Calculated properties

formula  symmetry  theory  result
Sc$_{3}$AsSe$_{2}$(010) slab  Immm  r2SCAN  specific surface energy 0.6 J m-2
Y$_{2}$NiGeO$_{6}$  P2$_{1}$/c  r2SCAN+U  shear modulus of elasticity 91 GPa; modulus of elasticity 236 GPa
Be$_{2}$As$_{2}$O$_{7}$(010) slab  Pmn2$_{1}$  r2SCAN  ionization energy 8.4 eV
CaTm$_{5}$MgS$_{8}$  Immm  r2SCAN  formation energy -2.2 eV/atom